Task: estimate the HSE06 (relaxed in HSE06) result for an O vacancy in amorphous In-Zn oxide (In:Zn = 1:1) (162-atom sample no. 2, Fermi level at the conduction band minimum, against ½O2) (remark: a learned potential made the glass; not checked against measurements).
Answer: E_f + E_m (lowest formation energy, long-range migration barrier), q = +2 2.87 eV

Task: estimate the DFT-r2SCAN result for O vacancy in amorphous In–Ga–Zn–O with a cation ratio In:Ga:Zn of 2:1:1 (sample #6 (171 atoms), Fermi level at the CBM, relative to ½O2) (remark: a learned potential made the glass; not checked against measurements).
Answer: E_f + E_m (lowest formation energy, long-range migration barrier), q = +2 2.77 eV

Task: estimate the DFT-HSE06 result for O vacancy in amorphous In–Ga–Zn–O with a cation ratio In:Ga:Zn of 1:2:1 (sample #3 (171 atoms), Fermi level at the CBM, relative to ½O2) (remark: a learned potential made the glass; not checked against measurements; the highest saddle's energy is only estimated; corrected for the glass's own relaxation).
Answer: E_f + E_m (lowest formation energy, long-range migration barrier), q = +2 4.10 eV

Q: What does HISS give for an O vacancy in amorphous Ga-Zn oxide (Ga:Zn = 5:1) (174-atom sample no. 7, Fermi level at the conduction band minimum, against ½O2) (remark: a learned potential made the glass; not checked against measurements; the highest saddle's energy is only estimated)?
A: The E_f + E_m (lowest formation energy, long-range migration barrier), q = +2 is 6.13 eV.

Task: estimate the HSE06 (relaxed in HSE06) result for V_O in a-Ga-Zn-O (Ga:Zn = 1:1) (sample #4 (162 atoms), Fermi level at the CBM, relative to ½O2) (remark: a learned potential made the glass; not checked against measurements; corrected for the glass's own relaxation).
Answer: E_f + E_m (lowest formation energy, long-range migration barrier), q = +2 5.02 eV

Q: What does HISS give for H_i in a-In-Ga-Zn-O (In:Ga:Zn = 1:1:4) (mean over samples, Fermi level at the conduction band minimum, against ½H2) (remark: a learned potential made the glass; the activation energy is too high, to judge by measurements)?
A: The E_f + E_m (lowest formation energy, long-range migration barrier), q = +1 is 0.70 eV.

Task: estimate the DFT-HSE06 result for interstitial H in amorphous In-Ga-Zn oxide (In:Ga:Zn = 2:3:1) (174-atom sample no. 7, Fermi level at the conduction band minimum, against ½H2) (remark: a learned potential made the glass; the activation energy is too high, to judge by measurements).
Answer: E_f + E_m (lowest formation energy, long-range migration barrier), q = +1 0.34 eV

Q: What does DFT-HSE06 give for H_i in a-In-Ga-Zn-O (In:Ga:Zn = 1:3:2) (sample #7 (168 atoms), Fermi level at the CBM, relative to ½H2) (remark: a learned potential made the glass; the activation energy is too high, to judge by measurements)?
A: The E_f + E_m (lowest formation energy, long-range migration barrier), q = +1 is 0.65 eV.

Q: What does HISS give for H at an interstitial site in low-density amorphous InGaZnO4, ρ = 4.75 g cm⁻³ (sample #7 (168 atoms), Fermi level at the CBM, relative to ½H2) (remark: a learned potential made the glass; the activation energy is too high, to judge by measurements)?
A: The E_f + E_m (lowest formation energy, long-range migration barrier), q = +1 is 0.93 eV.

Task: estimate the HISS result for O vacancy in amorphous In–Ga–Zn–O with a cation ratio In:Ga:Zn of 5:1:3 (mean over samples, Fermi level at the conduction band minimum, against ½O2) (remark: a learned potential made the glass; not checked against measurements).
Answer: E_f + E_m (lowest formation energy, long-range migration barrier), q = +2 3.90 eV

Q: What does HSE06 (relaxed in HSE06) give for an O vacancy in amorphous In-Ga-Zn oxide (In:Ga:Zn = 1:3:6) (154-atom sample no. 1, Fermi level at the conduction band minimum, against ½O2) (remark: a learned potential made the glass; not checked against measurements)?
A: The E_f + E_m (lowest formation energy, long-range migration barrier), q = +2 is 4.65 eV.

Q: What does DFT-HSE06 give for H_i in a-In-Ga-Zn-O (In:Ga:Zn = 3:1:1) (sample #8 (168 atoms), Fermi level at the CBM, relative to ½H2) (remark: a learned potential made the glass; the activation energy is too high, to judge by measurements)?
A: The E_f + E_m (lowest formation energy, long-range migration barrier), q = +1 is 0.02 eV.

Q: What does DFT-r2SCAN give for hydrogen interstitial defect in a-Ga-Zn-O, Ga/Zn = 1/2 (sample #4 (156 atoms), Fermi level at the CBM, relative to ½H2) (remark: a learned potential made the glass; the activation energy is too high, to judge by measurements)?
A: The E_f + E_m (lowest formation energy, long-range migration barrier), q = +1 is 0.40 eV.

Q: What does HISS give for V_O in a-In-Zn-O (In:Zn = 1:5) (sample #4 (150 atoms), Fermi level at the CBM, relative to ½O2) (remark: a learned potential made the glass; not checked against measurements; the highest saddle's energy is only estimated)?
A: The E_f + E_m (lowest formation energy, long-range migration barrier), q = +2 is 3.84 eV.

Task: estimate the HSE06 (relaxed in HSE06) result for V_O in a-In-Zn-O (In:Zn = 5:1) (sample #1 (174 atoms), Fermi level at the CBM, relative to ½O2) (remark: a learned potential made the glass; not checked against measurements).
Answer: E_f + E_m (lowest formation energy, long-range migration barrier), q = +2 2.44 eV

Q: What does HISS give for hydrogen interstitial defect in a-In-Zn-O, In/Zn = 1/3 (mean over samples, Fermi level at the conduction band minimum, against ½H2) (remark: a learned potential made the glass; the activation energy is too high, to judge by measurements)?
A: The E_f + E_m (lowest formation energy, long-range migration barrier), q = +1 is 0.39 eV.